{"compound": "ordered Hf0.5Ti1.5N", "space_group": "Amm2", "system": "uniaxially strained by +1% along [010]", "method": "PET-MAD-S 1.6 (machine-learned potential)", "V/N [A^3/atom]": 13.1}
{"compound": "zinc-blende GaAs", "space_group": "F-43m", "system": "+1.6% uniaxial strain along [110]", "method": "PBE+D3(BJ)", "lowest optical phonon frequency at Γ (imaginary shown as negative) [1/cm]": 263.4}